Calculated properties

At the DFT-HSE06 level, the neutral point defect Nb(W) in intermetallic Nb6WAl in Pm-3, No. 200 (32-atom cell) shows a density of electronic states g(E) within roughly 0.4 eV on either side of the Fermi level of 0.667 states/eV per atom.
According to DFT-r2SCAN, the neutral point defect V(Te) (next to 4 Ni) in gold nickel telluride AuNi5Te8 in I-4m2, No. 119 (28-atom cell) has a density of electronic states g(E) within roughly 0.4 eV on either side of the Fermi level of 0.561 states/eV per atom.
At the DFT-PBEsol level, the neutral point defect V(Ga) in intermetallic Ba3AuGa in Fmmm, No. 69 (30-atom cell) shows a density of electronic states g(E) within roughly 0.4 eV on either side of the Fermi level of 0.888 states/eV per atom.
According to DFT-PBEsol, the neutral point defect Al(Ti) in titanium molybdenum aluminum nitride TiMoAlN in P-3m1, No. 164 (32-atom cell) has a density of electronic states g(E) within roughly 0.4 eV on either side of the Fermi level of 0.589 states/eV per atom.
At the mBEEF level, intermetallic Sr2Rh3Sn in R-3m, No. 166 shows a density of electronic states g(E) within roughly 0.4 eV on either side of the Fermi level of 0.570 states/eV per atom.
At the r²SCAN+rVV10 level, the point defect Zr(Hf) in hafnium titanium phosphide HfTiP in P31m, No. 157 (1 in 9) shows a density of electronic states g(E) within roughly 0.4 eV on either side of the Fermi level of 0.793 states/eV per atom.
At the rVV10 level, the molybdenum vanadium rhenium sulfide Mo2VReS8 in Cm, No. 8 shows a density of electronic states g(E) within roughly 0.4 eV on either side of the Fermi level of 0.454 states/eV per atom.
According to HISS, intermetallic Sr2Au2Bi in P4/mbm, No. 127 has a density of electronic states g(E) within roughly 0.4 eV on either side of the Fermi level of 0.428 states/eV per atom.
At the DFT-HSE06 level, intermetallic Ru2Zn11In in C2, No. 5 (far pair) shows a density of electronic states g(E) within roughly 0.4 eV on either side of the Fermi level of 0.299 states/eV per atom.
At the DFT-HSE06 level, a neutral Ta-on-W antisite (6-fold site) in TaW2MoAs6 in Cm (30-atom cell) shows a density of electronic states g(E) within roughly 0.4 eV on either side of the Fermi level of 0.325 states/eV per atom.
At the r²SCAN+SOC level, the point defect Ge(Si) in tungsten silicide WSi in P4/nmm, No. 129 (1 in 16) shows a density of electronic states g(E) within roughly 0.4 eV on either side of the Fermi level of 0.255 states/eV per atom.
According to DFT-HSE06, the neutral point defect V(Ga) in intermetallic MoNi9Ga2 in P4/mmm, No. 123 (48-atom cell) has a density of electronic states g(E) within roughly 0.4 eV on either side of the Fermi level of 0.481 states/eV per atom.